Task: estimate the r2SCAN result for Cu5Ni6Sn in Cmmm.
Answer: magnetisation 0.037 T and spin polarisation at Fermi level -14 %

Q: What does r2SCAN give for Hf2Ir9Sc in P4/mmm?
A: The colour CIELAB (L*) is 79, the colour CIELAB (a*) is 1, the colour CIELAB (b*) is 9 and the colour CIELAB (C*) is 9.

Task: estimate the r2SCAN+rVV10 result for Bi3GaMg6 in Pbam.
Answer: states at Fermi level with spin-orbit coupling 0.18 per eV per atom

Task: estimate the HSE06 result for Mg3CoCl8 in R-3m.
Answer: theoretical least direct gap 4.41 eV